Computed values

Ir1 Ni1 P2 Y1 (I-4m2) by PBEsol → electron-phonon resistivity at 300 K 56 uOhm cm
Au3In (Pmm2) by PBEsol → electron-phonon resistivity at 300 K 10 uOhm cm
Mg2IrAl3 (R-3m) by r2SCAN → electron-phonon resistivity at 300 K 21 uOhm cm
Cu2 Rh1 (I4/mmm) by r2SCAN → electron-phonon resistivity at 300 K 11 uOhm cm
AlB2-type VB2 (P6/mmm) by PBEsol → electron-phonon resistivity at 300 K 7 uOhm cm; vs expt.: resistivity 13 μΩ cm
CaZrIr2 (P4/mmm) by r2SCAN → electron-phonon resistivity at 300 K 4 uOhm cm
Ta1 Ti1 Zn4 (Pmmm) by PBEsol → electron-phonon resistivity at 300 K 59 uOhm cm
Rh1 Sn1 Ti1 (P6$_3$/mmc), on the lattice of TiRhGe by PBEsol → electron-phonon resistivity at 300 K 18 uOhm cm
Ir6 Ta1 W1 (P4/mmm) by r2SCAN → electron-phonon resistivity at 300 K 11 uOhm cm
Pd1 Te1 Y2 (R3m) by r2SCAN → electron-phonon resistivity at 300 K 67 uOhm cm
Mo1 Nb1 W2 (Fm-3m) by PBEsol → electron-phonon resistivity at 300 K 5 uOhm cm
L21 HfAu$_2$In by r2SCAN → electron-phonon resistivity at 300 K 20 uOhm cm
TaMoSi (Fmmm) by r2SCAN → electron-phonon resistivity at 300 K 62 uOhm cm
HfTi3Cu2 (P4mm) by PBEsol → electron-phonon resistivity at 300 K 35 uOhm cm
Hf2 N3 V2 (Imm2) by PBEsol → electron-phonon resistivity at 300 K 77 uOhm cm
Ge1 In1 Y2 (Amm2) by PBEsol → electron-phonon resistivity at 300 K 36 uOhm cm